Calculated properties

compound  system  method  remark  result
polar orthorhombic ZrO2 (space group 29) with a cation-site Ge fraction of 6.25%  Zr30Ge2O64 SQS (one configuration), (001) film strained biaxially by +1%, collective polarization reversal, o-t-o path  r²SCAN+rVV10  the tetragonal structure is distorted  volume per cation site at the transition state 34.39 Å3; calculated energy gap (at the transition state) 4.49 eV
polar o-HfO2 (Pca2_1) with a cation sublattice that is 6.25% W and 3.12% vacant, the vacancies compensating the W  cell and ions relaxed to zero stress, single Hf29W2O64 SQS cell  r²SCAN+rVV10  -  V per cation 32.90 Å3; average anion off-centering along the polar direction, relative to the fluorite sites 0.296 Å
ytterbium-doped AlN, rocksalt phase, doping level 25% of cation sites  cell and ions relaxed to zero stress, single Al36Yb12N48 SQS cell  r²SCAN+rVV10  -  V per cation 19.55 Å3
Al-doped tetragonal (P42/nmc) Hf0.5Zr0.5O2 with Al on 6.25% of cation sites and compensating vacancies on 1.56% of O sites  in-plane lattice fixed to the polar phase's (111) plane at +3% biaxial strain, most stable orientation of this phase, one Hf15Zr15Al2O63 special quasirandom structure  r²SCAN+rVV10  the tetragonal cell is distorted, and is tetragonal only on average  V per cation 33.86 Å3; in-plane film stress, averaged over the two in-plane directions (tensile > 0) 3.2 GPa
polar orthorhombic HfO2 (space group 29) with a cation-site Te fraction of 12.5%  cell and ions relaxed to zero stress, single Hf28Te4O64 SQS cell  r²SCAN+rVV10  -  V per cation 33.78 Å3; average anion off-centering along the polar direction, relative to the fluorite sites 0.264 Å
ZB ZnO containing 41.7% magnesium (cation basis)  cell and ions relaxed to zero stress, single Zn28Mg20O48 SQS cell  r²SCAN+rVV10  -  V per cation 23.43 Å3
polar Pca2₁ phase of HfO2 with 6.25 cat.% Bi and compensating vacancies on 1.56% of O sites  stress-free, one SQS (Hf30Bi2O63), homogeneous switching, polar layers become spacers and spacers become polar  r²SCAN+rVV10  -  volume per cation site at the transition state 35.52 Å3; calculated energy gap (at the transition state) 3.16 eV
polar orthorhombic ZrO2 (space group 29) with a cation-site Ce fraction of 6.25%  (111) film, biaxial strain ε = -2%, one quasi-random cation arrangement in a Zr30Ce2O64 cell  r²SCAN+rVV10  -  V per cation 33.64 Å3; average anion off-centering along the polar direction, relative to the fluorite sites 0.288 Å; in-plane film stress, averaged over the two in-plane directions (tensile > 0) -7.8 GPa
wurtzite Al0.67Sc0.33N with 2.08% Y on the cation sublattice  cell and ions relaxed to zero stress, single Al31Sc16YN48 SQS cell  r²SCAN+rVV10  -  V per cation 23.26 Å3; ratio of the c to the a lattice parameter 1.526; mean u parameter 0.3962
polar Pca2₁ phase of Hf0.5Zr0.5O2 with 6.25 cat.% Y and compensating vacancies on 1.56% of O sites  in-plane lattice fixed to the polar phase's (111) plane at +3% biaxial strain, most stable orientation of this phase, one Hf15Zr15Y2O63 special quasirandom structure  r²SCAN+rVV10  -  V per cation 34.95 Å3; in-plane film stress, averaged over the two in-plane directions (tensile > 0) 8.1 GPa
Pbca ZrO2 with 6.25% La cation-site substitution, 1.56% compensating O-site vacancies and 1.56% uncompensated O-site vacancies  cell and ions relaxed to zero stress, single Zr30La2O62 SQS cell  r²SCAN+rVV10  -  V per cation 34.19 Å3
ZB GaN containing 4.17% erbium (cation basis)  cell and ions relaxed to zero stress, single Ga46Er2N48 SQS cell  r²SCAN+rVV10  -  V per cation 23.06 Å3
polar orthorhombic (Pca21) HfO2 with uncompensated vacancies on 3.12% of the O sites  (001) film at 0% biaxial strain, Hf32O62 cell, uniform polarization reversal with oxygen crossing the cation planes, through Pbcm  r²SCAN+rVV10  -  volume per cation site at the transition state 31.85 Å3; calculated energy gap (at the transition state) 2.11 eV
polar orthorhombic Hf0.5Zr0.5O2 (space group 29) with a cation-site Te fraction of 12.5%  stress-free, single Hf14Zr14Te4O64 special quasirandom structure, collective polarization reversal through the Pbcm intermediate with oxygen crossing the cation planes  r²SCAN+rVV10  -  volume per cation site at the transition state 33.87 Å3; calculated energy gap (at the transition state) 3.61 eV
wurtzite GaN with Sc on 8.33% of the cation sites  (0001) film at +1% biaxial strain, one quasi-random Ga44Sc4N48 cell  r²SCAN+rVV10  -  V per cation 23.40 Å3; ratio of the c to the a lattice parameter 1.593; mean u parameter 0.3813; in-plane film stress, averaged over the two in-plane directions (tensile > 0) 3.9 GPa
polar orthorhombic (Pca21) ZrO2  (111) film at -3% biaxial strain  r²SCAN+rVV10  -  V per cation 32.71 Å3; average anion off-centering along the polar direction, relative to the fluorite sites 0.312 Å; in-plane film stress, averaged over the two in-plane directions (tensile > 0) -13.3 GPa
rock salt GaN with Sc on 25% of the cation sites  stress-free, one quasi-random Ga36Sc12N48 cell  r²SCAN+rVV10  -  V per cation 19.72 Å3
polar orthorhombic (Pca21) ZrO2 with Y on 6.25% of the cation sites and Ta on 6.25% of the cation sites  (001) film, equibiaxial strain 0%, one SQS realization (Zr28Y2Ta2O64), lowest unconstrained path found for polarization switching in 32 f.u.  r²SCAN+rVV10  -  volume per cation site at the transition state 34.10 Å3; calculated energy gap (at the transition state) 4.36 eV
Ga,Ta co-doped antipolar orthorhombic Pbca ZrO2 with 12.5% Ga and 12.5% Ta on the cation sites  cell and ions relaxed to zero stress, single Zr24Ga4Ta4O64 SQS cell  r²SCAN+rVV10  -  V per cation 32.62 Å3
Sn-doped orthorhombic Pbcn HfO2 with 3.12% of cation sites doped  cell and ions relaxed to zero stress, single Hf31SnO64 SQS cell  r²SCAN+rVV10  -  V per cation 36.40 Å3
polar Pca2₁ phase of Hf0.5Zr0.5O2 with 6.25 cat.% Gd and compensating vacancies on 1.56% of O sites  (111) thin film, in-plane biaxial strain -2%, one Hf15Zr15Gd2O63 quasirandom supercell, homogeneous ferroelectric switching along the polar/spacer layer-exchange path  r²SCAN+rVV10  4f levels left out  volume per cation site at the transition state 33.44 Å3; calculated energy gap (at the transition state) 4.00 eV
orthorhombic Pca2₁ HfO2  (111) layer biaxially strained by -1%  r²SCAN+rVV10  -  V per cation 32.71 Å3; average anion off-centering along the polar direction, relative to the fluorite sites 0.294 Å; in-plane film stress, averaged over the two in-plane directions (tensile > 0) -4.3 GPa
zinc blende Al0.75Sc0.25N with Ti on 18.8% of the cation sites and compensating vacancies on 6.25% of the cation sites  stress-free, one quasi-random Al24Sc12Ti9N48 cell  r²SCAN+rVV10  -  V per cation 23.29 Å3
antipolar orthorhombic (Pbca) ZrO2 with Mg on 3.12% of the cation sites and compensating vacancies on 1.56% of the O sites  clamped to the polar phase's (111) plane at -2% biaxial strain, in its own lowest orientation, one quasi-random Zr31MgO63 cell  r²SCAN+rVV10  -  V per cation 33.02 Å3; in-plane film stress, averaged over the two in-plane directions (tensile > 0) -6.6 GPa